* disordered RuO₂ layer on Ru(0001), with 3.8 OH per nm² (a model of ruthenium's native oxide), reaction O-H* + HfCl4 → O-HfCl3* + HCl at a full inhibitor layer of (dimethylamino)trimethylsilane (bound by SiMe3(NMe2) + H* → SiC3H9* + C2H7N; 2.5 per nm²), 1.57 nm² cell: r2SCAN+rVV10 (remark: one patch of a glass that a learned potential made; other bonds change too; the inhibitors move aside, over an unknown barrier) reacting H–Cl bond distance at the saddle point 1.34 angstrom, reacting Hf–O bond distance at the saddle point 2.00 angstrom, reacting O–H bond distance at the saddle point 1.67 angstrom, reacting Hf–Cl bond distance at the saddle point 2.76 angstrom
* the aqueous cleavage of the Si-N bond of Si(NH2)F2-NH2 (a cluster model of silicon nitride) by HF2⁻, 3 further explicit waters, etchant at 1 mol/L, associative path: PBE0-D3(BJ)/SMD//B3LYP-D4 (remark: this method missed its lab check; ωB97M-V's Si-N barriers are far below those from measured etch rates) effective activation Gibbs energy at 25 °C (maximum rise above the lowest preceding minimum, reactants included) 41.4 kJ mol⁻¹, log₁₀(k_TST/s⁻¹) per bond (25 °C, [etchant] = 1 M) 5.5
* Cu(111) (clean surface), reaction [CHO2]* + Hf(NMe2)4 → NMe2* + [CHO2]Hf(NMe2)3* (Hf(NMe2)4 = tetrakis(dimethylamido)hafnium) at a full inhibitor layer of HCOOH (bound by HCOOH → CHO2* + ½ H2; 6.7 per nm²), 1.48 nm² cell, gas at 10 Pa: transition-state theory on rev-vdW-DF2//r2SCAN+rVV10 (remark: not checked against measurements; a by-product's leaving isn't counted; from a constrained structure, not a true saddle; other bonds change too; the product can fall back, so it assumes a further step that takes 1 s; with estimated vibrations) log10 of net reaction events per site per second at 150 °C, disregarding competing reactions -10.5, log10 of net reaction events per site per second at 250 °C, disregarding competing reactions -9.6, log10 of net reaction events per site per second at 350 °C, disregarding competing reactions -8.9
* structurally rearranged fluorine-bearing amorphous SiO₂ that has adsorbed 2.8 HF molecules per square nanometer, removal of one surface atom as H2O(g), 1.45 nm² cell: r2SCAN+rVV10 (remark: not checked against measurements; a rebuilt layer, which a real surface needn't reach; an upper bound; one patch of a glass that a learned potential made) energy of removal at the most favourable site found, using surface ligands where any are needed 0.55 eV
* t-Hf₀.₅Zr₀.₅O₂ (101) slab in vacuum (P42/nmc, 2 cation layers), indexed on a 3.6 × 3.6 × 5.2 Å cell, Hf and Zr in alternate planes, in-plane lattice relaxed, with areas as cut, bare: PBEsol on r2SCAN+rVV10 geometries (remark: not checked against measurements) total energy of the corresponding bulk phase relative to the bulk m-phase (P21/c) 106.6 meV per cation
* InGaZnO₄ (P2/m), missing In atom adjacent to a W dopant on an In site (v_In–W_In), Ga and Zn ordered in rows, charge +2, spin 1, on the In site with 6 O at a mean 2.19 Å and the In site with 6 O at a mean 2.19 Å, about C2 symmetry, nucleus: Ga with 5 O at 1.87 to 2.21 Å, 3.83 Å from the atom with the most spin, mean of 2 alike: PBEsol on HSE06 geometries (remark: the isotropic part lacks core polarization) isotropic hf interaction constant a of ⁶⁹Ga -7.13 MHz, anisotropic part (A∥ − a_iso)/2 of the ⁶⁹Ga hyperfine interaction 0.08 MHz
* bixbyite In₂O₃, H interstitial adjacent to a C dopant on an O site (Hᵢ–C_O), charge -1, atom: O with 4 In at 2.09 to 2.36 Å, 2.8 Å from the defect: r2SCAN ΔSCF (remark: such values missed their lab check) O 1s XPS chemical shift relative to the defect-free host -0.79 eV, O 1s BE shift due to initial-state effects, relative to the perfect lattice -0.72 eV, screening contribution to the O 1s binding-energy shift with respect to the pristine crystal -0.07 eV
* the gas-phase dissociative electron attachment e⁻ + SiCl2(NCMe) → SiCl(NCMe) + Cl⁻, NCMe: acetonitrile: B2GP-PLYP-D3(BJ)//ωB97X-D3(BJ) (remark: not checked against measurements) thermochemical threshold Eth(0 K) 0.60 eV
* aqueous reaction H2O + [Si(OH)3(OB(OH)3)]⁻ → [B(OH)4]⁻ + Si(OH)4, undissociated molecules at 1 mol/L in pure water, no explicit solvent: LC-ωPBE-D3(BJ)/SMD//B3LYP-D4 (remark: checked against only a few measurements) reaction free energy at 25 °C 10.7 kJ mol⁻¹
* Hf₀.₅Zr₀.₅O₂ with the monoclinic P21/c structure, Gd acceptors on 18.8% of the cation sublattice, O-site vacancies (4.69%) providing charge compensation, stress-free, one quasi-random Hf13Zr13Gd6O61 cell: PBEsol (remark: not checked against measurements) direction-averaged optical permittivity 4.92
* Ar + Sb system (two neutral atoms in free space), lowest electronic state found, spin-unrestricted: scalar-relativistic MP2 (remark: unlike r2SCAN's) difference between the numbers of majority- and minority-spin electrons at 2.4 Å 3
* gas-phase reaction Al(hfac)Cl2 → AlCl2 + hfac, hfac: hexafluoroacetylacetonate: r2SCAN+rVV10//PBE0-D3(BJ) (remark: not checked against measurements) ΔH_298K of reaction 566.2 kJ mol⁻¹
* amorphous In-Ga oxide (In:Ga = 3:1), O atom (bonded to 4 In; 3.94 Å from the defect) at an O vacancy (charge 0; the missing O was bonded to 1 In and 2 Ga; nearest metals Ga at 1.5 Å, In at 1.9 Å, Ga at 2.4 Å, Ga at 2.7 Å and Ga at 3.5 Å): HSE06 on r2SCAN geometries (remark: such values missed their lab check; a learned potential made the glass) ¹⁷O C_Q 3.59 MHz
* clean Si(100)-p(2×2) with buckled dimers, F atom (bonded to Si of the surface; one of 3 alike) of reacted ClF3 (split into Cl (on Si) and 3 × F (on Si)), coverage 0.85 per nm²: PBEsol ΔSCF on r2SCAN+rVV10 geometries (remark: other products may be lower) fluorine 1s ionisation energy referred to the adsorbate-free surface's vacuum level after calibration against a single measured line 690.43 eV
* host Al-O bond close to the interface of an amorphous Al₂O₃ film on amorphous InGaZn₄O₇, 2.9 Å into the amorphous Al2O3 from interface 1, total charge 0, reaction: Al-O + H2O → Al-OH + H-O: r2SCAN (remark: one path at one site in one model; the bonds that change differ from those named; more than one step, with one saddle converged; not checked against measurements) ETS − E(site⁰) − E(H₂O, gas) 1.47 eV
* amorphous Si₃N₄ surface with 4.3 NH₂ nm⁻² and 4.3 NH nm⁻², Mo(CO)6 adsorbed on a full inhibitor layer of pivalic acid (bound by tBuCOOH + NH2* → C5H9O2* + NH3; 3.4 per nm²), less one molecule per cell,, 1.16 nm² cell: transition-state theory on ωB97M-V//r2SCAN+rVV10 (remark: not checked against measurements; one patch of a glass that a learned potential made; the slab has a lower form; with estimated vibrations) Arrhenius activation energy of molecular desorption at 250 °C 0.55 eV, log10(k_des/s⁻¹) for molecular desorption at 150 °C 9.9, log10(k_des/s⁻¹) for molecular desorption at 250 °C 11.1, log10(k_des/s⁻¹) for molecular desorption at 350 °C 12.0